Q: What does HSE06 ΔSCF on r2SCAN+rVV10 geometries give for a surface Zn atom (bonded to 4 O; 1.3 Å below the adsorbate-free surface's top heavy atom) beside adsorbed atomic O on hydroxylated wurtzite ZnO(0001) (5.6 bridging OH/nm²) (coverage 0.92 per nm²) (remark: the slab has an unscreened polarization field; the slab's own field lowers the top's lines by roughly 0.2 eV against the substrate's; a bond of the surface opens)?
A: The core-level Zn 2p3/2 binding-energy shift (relative to the substrate's own line) is 0.82 eV.